Al₄PAsSb₂ (R3m, rhombohedral) (applied [11̄00]–[112̄0] shear of +2.4%) was studied in HSE06, where its ⟨d_NN⟩ equals 2.491 angstrom, its shortest Sb nearest-neighbour distance equals 2.591 angstrom and its distance from Sb to its farthest first-shell neighbor equals 2.659 angstrom.

Within PBEsol, Fr₃CsBr₄Cl₄ (Amm2, orthorhombic) is found to have a lowest Γ-point phonon frequency excluding acoustic modes (imaginary reported as negative) of 17.95 1/cm.